Calculated properties

Mo self-diffusion along the Σ5 (001) twist grain boundary in bcc Mo by GGA-PBEsol (remark: the same calculation in r2SCAN missed its lab check) → V_Mo migration barrier along [310] 0.46 eV, V_Mo migration barrier along [-130] 0.46 eV, self-interstitial migration barrier along [310] (Mo) 0.20 eV, self-interstitial migration barrier along [-130] (Mo) 0.20 eV